Computed values

BaSrMgBi2 intermetallic [#36]
functional: r2SCAN+rVV10
principal EFG component Vzz at the Ba site: 5.42 ×10²¹ V/m²
Ba quadrupolar asymmetry parameter ηQ: 0.44
magnitude of CQ(Ba): 30.9 MHz
frequency of the uppermost Ba NQR line: 16.0 MHz
principal EFG component Vzz at the Sr site: 2.68 ×10²¹ V/m²
Sr quadrupolar asymmetry parameter ηQ: 0.21

Zr4CS5 [#12]
functional: r²SCAN
principal EFG component Vzz at the C site: -0.49 ×10²¹ V/m²
C quadrupolar asymmetry parameter ηQ: 0.11

La3Mo4O16F [P-1]
functional: r²SCAN
principal EFG component Vzz at the F site: -3.58 ×10²¹ V/m²
F quadrupolar asymmetry parameter ηQ: 0.71

Sc9HfAl2 [P4/mmm]
functional: r²SCAN
principal EFG component Vzz at the Hf site: -4.98 ×10²¹ V/m²
Hf quadrupolar asymmetry parameter ηQ: 0.00
magnitude of CQ(Hf): 406 MHz
frequency of the uppermost Hf NQR line: 87.0 MHz
principal EFG component Vzz at the Al site: 0.49 ×10²¹ V/m²
Al quadrupolar asymmetry parameter ηQ: 0.00

rubidium cerium uranium sulfide Rb2CeU2S6 [#12]
functional: r2SCAN+rVV10
principal EFG component Vzz at the Rb site: -4.66 ×10²¹ V/m²
Rb quadrupolar asymmetry parameter ηQ: 0.10
magnitude of CQ(Rb): 15.0 MHz
frequency of the uppermost Rb NQR line: 7.53 MHz

La3Ga5TaO14 [P321]
functional: r²SCAN
principal EFG component Vzz at the La site: -8.18 ×10²¹ V/m²
La quadrupolar asymmetry parameter ηQ: 0.39
magnitude of CQ(La): 40.7 MHz
frequency of the uppermost La NQR line: 8.60 MHz
principal EFG component Vzz at the Ta site: -35.5 ×10²¹ V/m²
Ta quadrupolar asymmetry parameter ηQ: 0.00

TaNb2W2Mo4 [C2/m]
functional: r²SCAN
principal EFG component Vzz at the Ta site: 8.69 ×10²¹ V/m²
Ta quadrupolar asymmetry parameter ηQ: 0.10
magnitude of CQ(Ta): 666 MHz
frequency of the uppermost Ta NQR line: 143 MHz
principal EFG component Vzz at the Nb site: 3.24 ×10²¹ V/m²
Nb quadrupolar asymmetry parameter ηQ: 0.26

Y6CSe2 [#14]
functional: r2SCAN+rVV10
principal EFG component Vzz at the C site: 0.83 ×10²¹ V/m²
C quadrupolar asymmetry parameter ηQ: 0.60
principal EFG component Vzz at the Se site: 3.69 ×10²¹ V/m²
Se quadrupolar asymmetry parameter ηQ: 0.39